According to r²SCAN+U, Na3CuFe2O6 (#12) has an energy relative to the most stable decomposition products of 19 meV per atom.
According to HSEsol, GaAlSb2 (#115) (remark: without LO-TO splitting) has a maximum zone-center phonon frequency (no LO-TO splitting) of 339 cm-1.
At the DFT-r2SCAN level, the (312) surface of PaSc3Os4 (P4/mmm) shows a surface energy γ of 2.21 J/m2.
According to r²SCAN with the coupling to phonons, Ta2Si (I4/mcm) has a r2SCAN Sommerfeld coefficient of 4.67 mJ/(mol K²).
According to DFT-r2SCAN, Be2GeSiAs4 (#82) has a κ_L along a at 300 K (BTE, r2SCAN) of 59.26 W/(m·K), a BTE-calculated b-direction phonon thermal conductivity κ_ph at 300 K in r2SCAN of 59.26 W/(m·K), a phonon thermal conductivity along the c axis at 300 K from r2SCAN Boltzmann transport calculations of 56.20 W/(m·K), a phonon mean free path at which the normalized cumulative κ_L reaches 0.5 (BTE with r2SCAN, T = 300 K) of 410.2 nm, an isotropic average of the lattice thermal conductivity tensor at 300 K without isotopic disorder (phonon Boltzmann equation, r2SCAN meta-GGA) of 61.39 W/(m·K) and a relative weight of four-phonon processes in the scattering of heat-conducting phonons at 300 K (r2SCAN Boltzmann transport) of 5.9 %.
According to r²SCAN+U, ZnMnTi2O6 (#146) has a shear modulus of 79 GPa and a Young's modulus of elasticity of 207 GPa.
According to DFT-r2SCAN, Ba4TiSn3Si12O36 (#149) has a compression modulus of 119 GPa.
According to r²SCANh, of the electrons alone, at long wavelengths, La2ZnO4 (#64) has a birefringence of 0.120 and a refr. index of 2.111.
At the Boltzmann equation in the hybrid HSE06 level, Mn3Ga2O8 (#12) shows a relative coherence contribution to the lattice thermal conductivity at 300 K (BTE, HSE06) of 4.09 % and a mean phonon Γ/ω (HSE06, 300 K) of 1.7 %.
At the DFT-r2SCAN level, Ti3GaC2 (P63/mmc) shows a r2SCAN electron-phonon resistivity at 300 K in the lowest-resistivity direction, including any SOC correction of 13.96 μΩ-cm.
According to HSEsol, Tl2SeBr6 (I4/m) has a cell volume per atom of 30.1 Å^3/atom.
At the DFT-r2SCAN level, Tb3Ga8 (#71) (remark: 4f moments left out) shows a net spin moment of 0.00 μ_B/atom.
According to DFT-r2SCAN, CaAg4Al (#65) has a ρ_calc of 6.88 g/cm³, an energy relative to the most stable decomposition products of -2 meV per atom, a cohesive energy per atom of 3.08 eV atom⁻¹ and a D(E_F) of 0.42 per eV per atom.
According to DFT-r2SCAN, stannite copper magnesium tin selenide has a net spin moment of 0.00 μ_B/atom.
At the DFT-r2SCAN level, ZrMoN (#189) shows a ΔH_f of -0.33 eV atom⁻¹.
According to G0W0 with spin-orbit coupling, ullmannite-type BiIrS has a theoretical band gap of 1.08 eV.